DFT results

the strontium lanthanum thorium nitride SrLa2ThN4 in No. 42 was studied in DFT (r2SCAN), where its hole mass (along b) equals 0.58 m_e, its hole mass (along a) equals 0.97 m_e and its hole mass (along c) equals 1.0 m_e.
C8H7Cl2N3S in P-1 was studied in r²SCAN+rVV10, where its hole mass (at 5° from a) equals 3.0 m_e, its hole mass (at 19° from [011]) equals 4.2 m_e and its hole mass (at 8° from [01−1]) equals 46 m_e.
Within r²SCAN+rVV10, the barium zinc arsenide BaZn2As2 in No. 70 is found to have a hole mass (along a) of 0.31 m_e, a hole mass (along b) of 0.39 m_e and a hole mass (along c) of 1.8 m_e.
the yttrium manganese protactinium oxide YMn2PaO8 in No. 5 was studied in r²SCAN+U, where its hole mass (normal to the ab plane) equals 1.5 m_e, its hole mass (along a) equals 5.2 m_e and its hole mass (along b) equals 9.8 m_e.
the strontium zinc palladium fluoride SrZnPdF6 in No. 149 was studied in DFT (r2SCAN), where its hole mass (in the ab plane) equals 14 m_e and its hole mass (along c) equals 19 m_e.
K2(O2)Cl in I4/mmm was studied in DFT (r2SCAN), where its hole mass (along c) equals 36 m_e.
Ba3TaAs3O in No. 62 was studied in r²SCAN+rVV10, where its hole mass (along c) equals 0.53 m_e, its hole mass (along a) equals 0.91 m_e and its hole mass (along b) equals 3.1 m_e.
Zn2MnBr8 in C2/m was studied in r²SCAN+U+rVV10, where its hole mass (along b) equals 0.97 m_e, its hole mass (at 9° from the normal to the ab plane) equals 1.7 m_e and its hole mass (at 9° from a) equals 4.4 m_e.
Na2AgPtO4 in P2/m was studied in DFT (r2SCAN), where its hole mass (along [101]) equals 1.1 m_e, its hole mass (along b) equals 1.2 m_e and its hole mass (at 6° from [10−1]) equals 38 m_e.
Within r²SCAN+rVV10, the potassium sodium zirconium selenide KNa3Zr2Se6 in No. 12 is found to have a hole mass (at 9° from the normal to the ab plane) of 0.67 m_e, a hole mass (at 9° from a) of 1.0 m_e and a hole mass (along b) of 2.2 m_e.
Within DFT (r2SCAN), the potassium sodium plutonium oxide K2NaPuO5 in No. 71 is found to have a hole mass (along b) of 2.6 m_e, a hole mass (along a) of 4.9 m_e and a hole mass (along c) of 12 m_e.
Within r²SCAN+rVV10, C17H12N2 in No. 2 is found to have a hole mass (along a) of 1.2 m_e and a hole mass (at 7° from [01−1]) of 22 m_e.